Computed values

| formula | symmetry | functional | remark | ΔE_f [eV/atom] |
|---|---|---|---|---|
| Zn2Ge2As3P | C2 | PBE | - | -0.18 |
| HfSnSi2O8 | I-4m2 | PBE | doubtful: it includes the strain energy of another functional's geometry | -2.61 |